DFT results

(cyclopentadienyl)tris(dimethylamido)hafnium adsorbed on a full inhibitor layer of benzenethiol (bound by PhSH → C6H5* + S* + ½ H2; 1.9 per nm²) on bare Ru(0001) (1.57 nm² cell) was studied in r2SCAN+rVV10, where its closest H···S contact, H of the molecule to S of an inhibitor equals 2.83 Å, its height of the precursor Hf atom above the topmost heavy atom of the undisturbed layer equals 3.7 Å and its net Bader charge on the adsorbed molecule equals 0.00 e.
Dimethylbis(methylcyclopentadienyl)hafnium adsorbed on a full inhibitor layer of butanethiol (bound by BuSH + OH* → C4H9S* + H2O; 3.3 per nm²) on amorphous HfO2 with 6.7 OH per nm² (1.19 nm² cell) was studied in r2SCAN+rVV10 (remark: one patch of a glass that a learned potential made), where its closest H···S contact, H of the molecule to S of an inhibitor equals 2.94 Å, its height of the precursor Hf atom above the topmost heavy atom of the undisturbed layer equals 1.5 Å and its net Bader charge on the adsorbed molecule equals 0.01 e.
Bis(ethylcyclopentadienyl)ruthenium adsorbed on a full inhibitor layer of butanethiol (bound by BuSH + OH* → C4H9S* + H2O; 2.7 per nm²) on non-crystalline TiO2 with 4.1 surface OH groups per square nanometer (1.46 nm² of surface per supercell) was studied in r2SCAN+rVV10 (remark: one patch of a glass that a learned potential made), where its closest H···S contact, H of the molecule to S of an inhibitor equals 2.84 Å, its height of the precursor Ru atom above the topmost heavy atom of the undisturbed layer equals 0.7 Å and its net Bader charge on the adsorbed molecule equals 0.01 e.